Computed values

| Crystal | Space group | Case | Functional | Calculated energy gap [eV] |
|---|---|---|---|---|
| TaMo | - | (001) film, about 11 Å thick ({110} on the underlying cubic axes) | HLE17 | 0.0 |
| Hf2RuAu6 | C2/m | (001) slab, 12.4 Å film | MVS | 0.0 |